intermetallic Sr12Ag6In (Im-3, no. 204); r2SCAN; imaginary dielectric function ε_2 (interband only) at 0.5 eV 82; imaginary dielectric function ε_2 (interband only) at 0.75 eV 52; imaginary dielectric function ε_2 (interband only) at 1 eV 25; imaginary dielectric function ε_2 (interband only) at 1.25 eV 16; imaginary dielectric function ε_2 (interband only) at 1.5 eV 14; imaginary dielectric function ε_2 (interband only) at 2 eV 11
intermetallic PdAuZnIn (F-43m, no. 216); r2SCAN; imaginary dielectric function ε_2 (interband only) at 3 eV 11; imaginary dielectric function ε_2 (interband only) at 5 eV 5.3
PtAsSe (P213); r2SCAN; imaginary dielectric function ε_2 (interband only) at 3 eV 15; imaginary dielectric function ε_2 (interband only) at 5 eV 9.8
Sr2ScRh4As3 (P-4m2); r2SCAN; imaginary dielectric function ε_2 (interband only) at 3 eV 14; imaginary dielectric function ε_2 (interband only) at 5 eV 6.7